Compound	Space group	System	Method	Remark	Result
Rh	Fm-3m	in hydrostatic tension	r²SCAN	run without spin, though a magnetic state lies lower at the highest stress; past the first instability in r2SCAN	distance between the Rh-Rh neighbours that the load stretches most (at 10% mean linear strain) 2.956 Å; distance between the Rh-Rh neighbours that the load stretches most (at 12% mean linear strain) 3.010 Å; distance between the Rh-Rh neighbours that the load stretches most (at 14% mean linear strain) 3.063 Å; distance between the Rh-Rh neighbours that the load stretches most (at 16% mean linear strain) 3.117 Å; distance between the Rh-Rh neighbours that the load stretches most (at 18% mean linear strain) 3.171 Å
bare β-Si3N4(0001)	-	surface N atom (bonded to 2 Si, and to Al of the adsorbate; 0.3 Å below the adsorbate-free surface's top heavy atom) beside intact adsorbed AlMe2Cl, coverage 0.67 per nm²	r2SCAN on r2SCAN+rVV10 geometries	the surface is metastable, as it has a lower form; at best metastable, as a reacted form is lower	Bader charge of N (ground state) -2.31 e; Bader charge of N (with the core hole, counting its charge) -1.72 e
single Li atom on S-deficient freestanding monolayer 1H-NbS<sub>2</sub>, one S atom removed from the top surface	-	-	rev-vdW-DF2	not checked against measurements; from below, a trap on the path costs more to leave	barrier to pass through the sheet from where it lands (from above) 3.30 eV; barrier to pass through the sheet from where it lands (from below) 3.07 eV
Al<sub>2</sub>O<sub>3</sub> (amorphous, 7.2 surface OH per nm²)	-	C atom (bonded to 3 H and C) of intact adsorbed acetic acid, coverage 0.90 per nm²	PBEsol ΔSCF on r2SCAN+rVV10 geometries	not checked against measurements; one small patch, and a learned potential made the glass; the surface is metastable, as it has a lower form	core-level C 1s binding-energy shift (relative to C bonded to 3 H and C in gaseous AcOH) -0.45 eV
Cu substituting for Al at the Σ3 (112)[1-10] symmetric tilt grain boundary in L12 Al3Sc	-	0.61 solute atoms per nm²	r2SCAN + Landauer transport	this method missed its lab check on pure metals' clean boundaries; the solute hardly binds there; the solute's site lies off the boundary plane; may not be converged	specific resistance added to the clean boundary's 0.090 fΩ m²; specific resistance 1.87 fΩ m²; mean electron reflection probability 51.2 %; Landauer conductance per area 0.2742 ×10¹⁵ S/m²
a vacancy of O at the 180° domain wall on (010) in polar orthorhombic (Pca21) HfO2	-	with the tetragonal pattern kept and the polar layers in register, charge +2, defect at (0.25, 0.25, 0.25) of the non-polar parent's cell, 4-fold O site, one defect per 53 Å² of wall	HSE06 on r2SCAN+rVV10 geometries	not checked against measurements; uncorrected for its images' field, which can attract the wall	size of its energy difference between the two domains 0.002 eV
fluorinated wurtzite ZnO(10-10), with 11.9 F per nm²	-	O atom (in CHO2; bonded to C, and to Zn of the surface) of reacted HCOOH (split into CHO2 (on Zn) and H (on O)), coverage 0.75 per nm²	HSE06 ΔSCF on r2SCAN+rVV10 geometries	not checked against measurements; the surface is metastable, as it has a lower form; other products may be lower	core-level O 1s binding-energy shift (relative to O bonded to C in gaseous HCOOH) -0.04 eV
one Al atom replacing one Si atom 1.9 Å under the Si-terminated (011) face of PtSi	-	axes b < a < c	r2SCAN+rVV10 on rescaled rev-vdW-DF2 geometries	the same calculation in rev-vdW-DF2 missed its lab check on pure metals	substitution energy (Al taken from solid Al, Si returned to solid Si) -0.60 eV; segregation energy (from the like site 5.1 Å deep, negative if this site is favored) 0.29 eV
slab model of the monoclinic Hf<sub>0.5</sub>Zr<sub>0.5</sub>O<sub>2</sub> (-111) surface (P21/c, free-standing, 2 cation layers)	-	Hf and Zr in alternate planes, bare	r2SCAN+rVV10	not checked against measurements	spacing between cation layers 1 and 2 (counted from the face with the higher vacuum level) 3.173 Å
amorphous InGaZnO<sub>4</sub> (a-InGaZnO<sub>4</sub>)	-	O atom (neighbours Ga at 1.84 Å (which has 4 O), Ga at 1.87 Å (5 O), In at 2.09 Å (5 O); 2.75 Å from the defect) at an O vacancy holding one H (charge +1; as H on metal; the missing O was bonded to 1 In, 1 Ga and 1 Zn; nearest metals Ga at 2.0 Å, In at 2.3 Å, Zn at 2.5 Å, Ga at 2.8 Å and Ga at 3.2 Å)	r²SCAN	such values missed their lab check; a learned potential made the glass	quadrupole coupling C_Q of ¹⁷O 5.98 MHz; field-gradient asymmetry η 0.32
reaction Mo(acac)3(g) + 3/2 H2(g) → Mo(s) + 3 CH3CCC(CH3)O(g) + 3 H2O(g)	-	acac: acetylacetonate	rev-vdW-DF2	this method missed its lab check, putting depositions too far uphill	electronic reaction energy 6.84 eV; reaction free energy with each gas at 1 bar (200 °C) 3.22 eV; reaction free energy with each gas at 1 bar (300 °C) 2.47 eV; reaction free energy with each gas at 1 bar (400 °C) 1.74 eV
dissociation of gaseous CaH into Ca and H atoms	-	-	B2GP-PLYP-D3(BJ)//ωB97X-D3(BJ)	not checked against measurements	bond dissociation energy at 0 K 1.56 eV
a polycrystalline CsCl-type RhAl interconnect line with a 1 nm nonconducting liner	-	trench twice as deep as wide, 295 K, diffuse walls, no grain boundaries	LAK + a Boltzmann-Landauer line model	not checked against measurements; some of the line model's inputs missed their lab checks	resistance per length (12 nm wide trench) 810 Ω/μm
Ti-Al compound TiAl<sub>3</sub>	I4/mmm	Hf<sub>Ti</sub> center	RPBE on r2SCAN geometries	not checked against measurements	solution energy (against bulk Hf and bulk Ti) 0.14 eV
W	Im-3m	freestanding 0.67-nm-thick (110)-oriented thin film, 3 atomic layers, with 7 H atoms/nm² adsorbed in an ordered layer on the top face	RPBE on rescaled r2SCAN geometries	not checked against measurements	adsorption energy per H atom (against ½ H2, negative if bound, without zero-point energy) -0.67 eV
rutile TiO<sub>2</sub> supercell (8 formula units) containing 1 oxygen vacancy and 2 In substituting for Ti	-	lowest arrangement found, stress-free, space group Imm2, the ideal rutile cell's axes a ≤ b	PBEsol on r2SCAN+rVV10 geometries	not checked against measurements	mean Born effective charge of Ti along a 5.32 e; mean Born effective charge of Ti along b 5.32 e; mean Born effective charge of Ti along c 6.06 e; mean Born effective charge of In along a 3.63 e; mean Born effective charge of In along b 3.63 e; mean Born effective charge of In along c 3.90 e
clean Ru(0001) surface	-	tricarbonyl(trimethylenemethane)ruthenium adsorbed on a full inhibitor layer of hexanethiol (bound by HexSH → C6H13S* + ½ H2; 5.7 per nm²), 1.57 nm² cell, gas at 10 Pa	transition-state theory on r2SCAN+rVV10	not checked against measurements; with estimated vibrations	log10 of the equilibrium fractional coverage by the intact molecule, ignoring reactions (250 °C) -11.4
low-cristobalite SiO<sub>2</sub>(101) with single (non-geminal) silanols at an areal density of 4.9 nm⁻²	-	ordered monolayer of the aminosilane C12H29NSi (O-H* + R-SiMe2(NMe2) → O-SiMe2R* + HNMe2, R = octyl), 2.45 molecules per nm², 2 per cell	optB88-vdW on rev-vdW-DF2 geometries	not checked against measurements	reaction energy per molecule (from the uncoated surface and the gas, negative if favourable) -1.70 eV
gaseous IrH2Cl2	-	name: dichlorodihydridoiridium	CCSD(T)//ωB97X-D3(BJ)	not checked against measurements	vertical ionization energy 9.51 eV; adiabatic ionization energy 9.36 eV; vertical electron affinity 2.79 eV; adiabatic electron affinity 3.04 eV; anion vertical detachment energy 3.21 eV
3C-SiC	F-43m	Co<sub>Si</sub> center	HSE06	-	distance from the Co atom to its nearest neighbour, C (charge +1) 1.87 Å; displacement of the Co atom from the lattice site (charge +1) 0.01 Å; distance from the Co atom to its nearest neighbour, C (charge 0) 1.92 Å; displacement of the Co atom from the lattice site (charge 0) 0.03 Å; distance from the Co atom to its nearest neighbour, C (charge -1) 1.99 Å; displacement of the Co atom from the lattice site (charge -1) 0.00 Å
gaseous SiF(NMe2)2⁺	-	cation of: bis(dimethylamido)fluorosilicon	ωB97M-V//ωB97X-D3(BJ)	-	ground-state spin multiplicity 1
polar orthorhombic (Pca21) ZrO2 with Al on 3.12% of the cation sites, Ga on 3.12% of the cation sites and compensating vacancies on 1.56% of the O sites	-	stress-free, one quasi-random Zr30AlGaO63 cell	r2SCAN+rVV10	-	mean Born effective charge of Al 3.32 e; mean Born effective charge of Zr 5.33 e; mean Born effective charge of Ga 3.59 e; mean Born effective charge of O -2.65 e
AlCpCl2 adsorbed on Al-terminated RuAl(100)	-	-	optB88-vdW//rev-vdW-DF2	the same calculation in rev-vdW-DF2 missed its lab check	adsorption energy (negative if bound) -2.57 eV; formation energy (against Al(s), CH4(g), HCl(g) and H2(g)) 0.85 eV
tetragonal ZrO<sub>2</sub>	-	B<sub>i</sub> center	r2SCAN with HSE06 band edges	a lower state may be missing; such peaks were too low in GaN	emission peak if radiative (hole capture at charge -1) 3.61 eV
β-Ga<sub>2</sub>O<sub>3</sub>	C2/m	(Si<sub>Ga</sub>–O<sub>i</sub>) defect complex, charge 0, spin 1/2, on the Ga site with 4 O at a mean 1.84 Å, about C1 symmetry, nucleus: Ga with 6 O at 1.93 to 2.12 Å, 2.6 Å from the atom with the most spin	DD-PBE0 on HSE06 geometries	this charge is never the stable one; the isotropic part lacks core polarization	isotropic ⁶⁹Ga hyperfine coupling a -21.6 MHz; axial ⁶⁹Ga hyperfine coupling b (A∥ = a + 2b) -0.52 MHz
CH<sub>3</sub>C(C)CH<sub>2</sub>(ads) → CH<sub>3</sub>C(C)CH(ads) + H(ads) on the Ni(111) surface	-	-	RPBE//rev-vdW-DF2	not checked against measurements	reaction energy (each species adsorbed separately) -0.03 eV
gas-phase dissociation WF5(NHMe) → WF4(NHMe) + F	-	-	ωB97M-V//ωB97X-D3(BJ)	not checked against measurements	bond dissociation energy at 0 K 4.30 eV
GaP	P63mc	slip by 1/3[-12-10] on (10-10), between atomic planes 1.11 Å apart, between its closer planes	r²SCAN	not checked against measurements	unstable stacking fault energy (also relaxed sideways) 1782 mJ/m²; fraction of the slip at the energy's maximum (also relaxed sideways) 0.5
surface reaction cyclo[C(CH<sub>3</sub>)CH<sub>2</sub>CH<sub>2</sub>CH<sub>2</sub>CH](ads) → cyclo[C(CH<sub>3</sub>)CH<sub>2</sub>CH<sub>2</sub>CHCH](ads) + H(ads) on Ir(211)	-	-	RPBE//rev-vdW-DF2	not checked against measurements	reaction energy (each species adsorbed separately) -0.62 eV
rocksalt-structured MgO	-	(001) film clamped to the lattice of TiN, space group I4/mmm, pseudocubic axes a ≤ b	LDA	not checked against measurements; functionals give different space groups	lattice constant a 4.174 Å; lattice constant b 4.174 Å; lattice constant c 4.155 Å; volume per formula unit 18.09 Å³
CH<sub>2</sub>CHCCH(ads) → CH<sub>2</sub>CHCC(ads) + H(ads) on the Cu(111) surface	-	-	harmonic transition-state theory on rev-vdW-DF2	this method missed its lab check on barriers	log10 of the forward rate constant in s⁻¹ (200 °C) 0.1; log10 of the forward rate constant in s⁻¹ (300 °C) 2.6; log10 of the forward rate constant in s⁻¹ (400 °C) 4.4; log10 of the backward rate constant in s⁻¹ (300 °C, per site at unit coverages) 4.6; log10 of the reaction probability per collision from the gas (300 °C) -2.9
Cu<sub>2</sub>O(100) with 5.6×10¹⁴ cm⁻² bridging OH (copper native oxide model)	-	reaction Ru(EtCp)2 → C14H17Ru* + H* (by C-H scission; Ru(EtCp)2 = bis(ethylcyclopentadienyl)ruthenium) at a full inhibitor layer of butylphosphonic acid (bound by BuPO3H2 + OH* → PC4H10O3* + H2O; 5.6 per nm²), less one molecule per cell,, 1.43 nm² cell, gas at 10 Pa	transition-state theory on r2SCAN+rVV10	not checked against measurements; a surface atom is drawn up, over an unknown barrier; from a constrained structure, not a true saddle; the reference layer relaxed to a lower form; with estimated vibrations	Arrhenius activation energy of the reaction from the adsorbed state (250 °C) 3.34 eV; log10 of the prefactor of the reaction from the adsorbed state in s⁻¹ (250 °C) 14.0; log10 of the rate constant of the reaction from the adsorbed state in s⁻¹ (250 °C) -18.2; log10 of the reaction probability per collision (250 °C) -30.4